Computed values

lithium hafnate (Li2HfO3) in C2/m, monoclinic was studied in DFT-HSE06, where its calculated Eg (direct) equals 6.33 eV.